First-principles data

slab of Ge(111) whose top-layer atoms are each capped with one H, etch step (*Ge)GeH2Cl → *GeCl + GeH2(g) (GeH2 leaving), 1.25 nm² slab model by r²SCAN+rVV10 (remark: the saddle covers only part of the step) -> zero-point energy change from initial to transition state -0.06 eV